* CH3CH2I* dissociation to CH2CH2I* + H* at the (0001) surface of ruthenium: RPBE//rev-vdW-DF2 (remark: the saddle is mainly another motion than the bond's breaking; a reactant or product has no intact minimum; further bonds break past the saddle) activation barrier from the adsorbed reactant 0.17 eV, energy of the transition state relative to the gas-phase reactant -0.28 eV
* t-Hf0.5Zr0.5O2:Sr (P42/nmc) with 6.25% Sr on the cation sublattice and 3.12% charge-compensating V_O on the O sublattice, coherent with the (001) plane of the polar phase at 0% biaxial strain, in its own most stable orientation, one SQS supercell (Hf15Zr15Sr2O62): r2SCAN meta-GGA (remark: the same calculation in r2SCAN+rVV10 missed its lab check; the tetragonal cell is distorted, and is tetragonal only on average) mean static permittivity (at fixed strain) 30.3, static permittivity normal to the film (at fixed strain, with its fourfold axis in the film's plane) 35.4, lowest principal static permittivity (at fixed strain) 24.6, middle principal static permittivity (at fixed strain) 29.5, highest principal static permittivity (at fixed strain) 36.8
* interstitial O in amorphous InGaZnO4, at a site where it rests at charge 0 as a peroxide ion, with O bonded to Ga at 1.88 Å, Zn at 2.07 Å, and O bonded to Zn at 2.00 Å, Zn at 2.22 Å: HSE06 hybrid DFT (remark: a learned potential made the glass; not checked against measurements, and a related check on crystals missed; a single hole may be bound too weakly; one site in one model; includes a lasting rearrangement of the glass) effective correlation energy U -0.89 eV
* bond-switch-generated a-SiO2 of normal density, reaction Si-O + NH3 → Si-NH2 + H-O of one molecule with one Si-O bond, in the product state after cleavage of one typical Si–O bond (length 1.62 Å, Si–O–Si angle 157°, Si center bound to 4 O, departing O to 2 Si): r²SCAN+rVV10 (remark: the glass is a bond-switching model) distance from the attacked Si to the leaving O 2.91 Å, distance from the attacked Si to the molecule's N 1.69 Å, distance from the molecule's N to the transferred H 3.51 Å, distance from the leaving O to the transferred H 0.97 Å
* Co(0001) (clean surface), reaction MoO2Cl2 → MoOCl2* + O* at a full inhibitor layer of (dimethylamino)trimethylsilane (bound by SiMe3(NMe2) → SiC5H14N* + ½ H2; 2.0 per nm²), A = 1.47 nm² per cell: rev-vdW-DF2//r²SCAN+rVV10 (remark: not checked against measurements; its electronic state is in doubt) transition-state energy (relative to the separated reactants) -1.47 eV, activation barrier (from the adsorbed state) 0.90 eV, shift of the transition-state energy by the inhibitor (inhibited less uninhibited surface, each at its best site) -0.01 eV
* Ir(111)-(2×2) with 0.25 ML of O in fcc sites, intact adsorbed HfCp(NMe2)3, adsorbed at an areal density of 0.98/nm²: r²SCAN on r²SCAN+rVV10 geometries work function with the adsorbate 4.09 eV
* NiSi2 (#225), disorder due to antisite defects, chemical long-range order 0.74 on a scale from 0 for random to 1 for ordered: DFT (PBEsol) density of states at the Fermi level 0.30 states/(eV atom), energy above the perfect crystal 0.126 eV/atom
* gaseous Si(NH2)(OMe), name: amido(methoxo)silicon: ωB97M-V without VV10//ωB97X-D3(BJ) (remark: not checked against measurements) mean static electronic polarizability 8.72 Å³
* a-In–Ga–Zn–O with cation ratio In:Ga:Zn = 1:2:1, O atom (bonded to 2 Ga and 1 Zn; 2.73 Å from the defect) at an O vacancy holding two H (charge 0; as two H on metals; the missing O was bonded to 1 In, 2 Ga and 1 Zn; nearest metals Zn at 1.9 Å, Ga at 2.0 Å, In at 2.2 Å, Ga at 3.0 Å and Ga at 3.2 Å): HSE06 on r²SCAN geometries (remark: such values missed their lab check; a learned potential made the glass; includes a lasting rearrangement of the glass) quadrupole coupling C_Q of ¹⁷O 5.20 MHz
* organosilicate glass (SiCOH) with CH3/Si = 1/3 (Si30C10O55H30 model), one H2 molecule, most stable location in one simulation box, center-to-nearest-atom distance in undisturbed glass: 2.37 Å, shortest H···H contact: 2.55 Å: rev-vdW-DF2 on r²SCAN+rVV10 geometries (remark: not checked against measurements; the glass is a bond-switching model) solution energy (from the free gas, negative if bound) -0.12 eV
* single gas-phase pair of neutral Sc and Hf atoms, lowest state identified, negative values mean the hafnium end is negative: scalar-relativistic r²SCAN dipole moment (2.2 Å apart) -0.31 D
* Ti2Ga3 (#83), r2SCAN lattice parameters and atomic positions: HSE06 + Boltzmann transport with a constant relaxation time (remark: the same calculation in r2SCAN missed its lab check on Hall coefficients for a constant mean free path; the mean Hall coefficient's sign depends on the scattering that is assumed) ordinary weak-field Hall coefficient at 295 K (negative if electron-like) (field along a) 0.875 ×10⁻¹⁰ m³/C, ordinary weak-field Hall coefficient at 295 K (negative if electron-like) (field along c) -1.51 ×10⁻¹⁰ m³/C, ordinary weak-field Hall coefficient at 295 K (negative if electron-like) (averaged over directions) 0.080 ×10⁻¹⁰ m³/C
* the gas-phase protolysis Zn(C2H5)2 + (CH3)2NNH2 → Zn(CH3N(CH3)NH)(C2H5) + C2H6: transition-state theory with Eckart tunneling on r²SCAN-D4//ωB97X-D3(BJ) (remark: the same calculation in ωB97M-V missed its lab check on rates) log10 of the rate constant in cm³ molecule⁻¹ s⁻¹ (100 °C, high-pressure limit) -24.8, log10 of the rate constant in cm³ molecule⁻¹ s⁻¹ (200 °C, high-pressure limit) -23.0, log10 of the rate constant in cm³ molecule⁻¹ s⁻¹ (300 °C, high-pressure limit) -21.7, log10 of the rate constant in cm³ molecule⁻¹ s⁻¹ (400 °C, high-pressure limit) -20.8
* O_i defect in amorphous Ga-Zn oxide, cation ratio Ga:Zn = 2:1, charge -2, as an oxide ion, with O bonded to Zn at 1.94 Å, Ga at 2.00 Å, Zn at 2.03 Å, Zn at 2.16 Å: r2SCAN meta-GGA (remark: a learned potential made the glass) highest harmonic wavenumber of the defect's atoms, with the host held 500 cm-1, Bader charge of that O -1.29 e
* t-ZrO2 (P42/nmc), pinned to the (111) surface mesh of the polar phase at +3% biaxial strain, own lowest-energy film orientation: r²SCAN+rVV10 (remark: not checked against measurements; the tetragonal cell is distorted, and is tetragonal only on average; the atoms moved further after the cell was relaxed, which leaves some stress) mean optical permittivity 4.98
* Si(111), with one H on each top Si atom, band of the symmetric Hf-Cl stretch of Cl bonded to Hf (one mode per cell) at the reacting site after the step Si-H* + HfCl4 → Si-HfCl3* + HCl, 1.2 nm² cell: DFT (PBEsol) (remark: not checked against measurements; the product may have lower forms) infrared intensity (per cell, field normal to the surface) 11 km/mol
* Na3Cu4S4 (#55), r2SCAN cell and atomic positions, with b > a > c: LAK mean Fermi velocity 3.52 ×10⁵ m/s
* GaN (#186), Ge_Ga at an (a+c)-type threading mixed dislocation, Burgers vector b = 1/3⟨11-23⟩, ξ ∥ [0001], glide plane (1-100), most stable core structure found, defect spacing of 10.4 Å along the dislocation line: r2SCAN meta-GGA (remark: not checked against measurements) transition level above the bulk valence band (+1/-1, at the core) 1.89 eV
* GaP, H interstitial defect (H(i)): DD-RSH-CAM (remark: this method missed its lab check) transition level above valence band (+1/-1) 1.31 eV, transition level below conduction band (+1/-1) 1.00 eV
* antipolar orthorhombic Pbca Hf0.5Zr0.5O2 with cation fractions of 9.38% aluminum and 9.38% phosphorus, σ = 0, single SQS configuration, Hf13Zr13Al3P3O64: r²SCAN+rVV10 effective coordination number of P 3.9, mean bond length of P 1.562 Å, effective coordination number of O 2.8, mean bond length of O 1.997 Å
* gas-phase dissociation Hf(NMe2)(OH)2⁻ → Hf(NMe2)(OH) + OH⁻: ωB97M-V//ωB97X-D3(BJ) (remark: not checked against measurements) dissociation energy at 0 K 4.04 eV
* single gas-phase pair of neutral Br and Ir atoms, lowest-lying state found, measured from the free-atom dissociation limit: scalar-relativistic ωB97M-V (remark: not checked against measurements; lacks spin-orbit coupling, which matters here) interaction energy (1.8 Å apart) 1.324 eV, interaction energy (2 Å apart) -1.873 eV, interaction energy (2.2 Å apart) -2.977 eV
* amorphous SiO2 with one OH group to six Si (modelled as Si36O75H6), reaction Si-OH + HF → Si-F + H2O of one molecule with one Si-OH bond, at one 1.62 Å bond picked for a low transition state, with the attacked Si bonded to 4 O, and the leaving O to 1 H and 1 Si at an angle of 122° to the bond: PBE0-D3(BJ) on r²SCAN+rVV10 geometries (remark: the glass is a bond-switching model) computed gap of the cell at Γ (before the molecule comes) 8.28 eV, computed gap of the cell at Γ (with the molecule beside it, before it reacts) 8.27 eV, computed gap of the cell at Γ (in the product) 8.30 eV
* amorphous Ta2O5 with 4.7×10¹⁴ OH/cm², reaction O-H* + Ti(OiPr)4 → O-Ti(OiPr)3* + iPrOH (first ligand exchange), A = 1.27 nm² per surface cell: RPBE//r²SCAN+rVV10 (remark: not checked against measurements; one patch of a glass that a learned potential made) adsorption energy before reaction (negative if bound) 0.05 eV, reaction energy (from the separated reactants to the separated products) 0.13 eV, reaction energy (from the separated reactants to the separated products, at the best site found) 0.23 eV, reaction energy (from the separated reactants to the adsorbed products, before desorption) 0.29 eV, desorption energy of the gaseous product -0.16 eV